Computed values

Task: estimate the r²SCAN result for a (011) slab of YAgZrS4 [Imma, orthorhombic] (half a plane of Y termination above Ag, from the bulk band edges).
Answer: ionization energy 4.2 eV

Q: What does r²SCAN give for a (112) slab of Pd5SbAs [P4/mmm, tetragonal] (2 Pd termination above PdSbAs)?
A: The surface energy is 1.0 J/m2.

Q: What does r²SCAN give for a (001) slab of V6MoMn [P4/mmm, tetragonal] (2 V termination above VMo)?
A: The work function is 3.5 eV.

Q: What does r2SCAN with HSE06 band edges give for a C-on-O substitution in Ag5(PO4)Se [P4/nmm, tetragonal] (remark: further charges may be stable)?
A: The unpaired electrons (charge 0) is 2 and the unpaired electrons (charge -1) is 1.

Task: estimate the r2SCAN+rVV10 with HSE06 band edges result for Tb on Cs's site in CsTbZnSe3 [Cmcm] (in the growth that favours it most) (remark: further charges may be stable).
Answer: formation energy with Fermi level in mid gap 2.28 eV

Q: What does r2SCAN+rVV10 with HSE06 band edges give for a Se-on-Cl substitution in LiNb6Cl19 [Pmma, orthorhombic] (4j site at (0.15, 0.5, 0.93))?
A: The transition level above valence band (+1/0) is 0.22 eV, the transition level below conduction band (+1/0) is 1.47 eV, the transition level above valence band (0/-1) is 1.13 eV and the transition level below conduction band (0/-1) is 0.56 eV.

Q: What does r²SCAN give for a (100) slab of copper(I) oxide [P21/m, monoclinic] (half a plane of Cu termination above O)?
A: The tensile surface stress averaged over directions is 0.6 N/m.

Task: estimate the r²SCAN result for the (001) surface of Ba2Cu3VS6 [C2/c] (ending in Cu over S).
Answer: outer atoms move out from slab middle (Cu) -0.71 Å